DFT results

bcc W Σ3(110) twist GB with C solute, interstitially segregated, 4.69 solute atoms per square nanometre by r²SCAN -> shortest C-W contact 2.07 Å, carbon solute charge by Bader partitioning -1.65 e, grain boundary expansion relative to the clean boundary, measured along the boundary normal 0.18 Å